Calculated properties

formula & space group & case & method & net p spin on the atom (in its PAW sphere) [electrons] \\
\hline
wurtzite AlN & P6$_3$mc & Zn$_{Al}$–Be$_{Al}$ complex, charge -1, spin 1/2, about Cs symmetry, nucleus: N with 1 Be at 1.81 Å, 2 Al at 1.90 Å and 1 Zn at 2.24 Å, with the most spin & HSE06 & 0.427 \\